Simulation summary

Nb2CrFe3 [P63/mmc] was studied in PBEsol, where its K0 equals 248 GPa.

A Mo_Si center in ε-FeSi [P2_13, #198] (1 out of 16) was studied in r2SCAN, where its cell parameter a equals 4.455 Å, its mean distance between the dopant and its 13 nearest neighbours equals 2.569 Å and its per-atom volume change ΔV/V0 equals 3.555 %.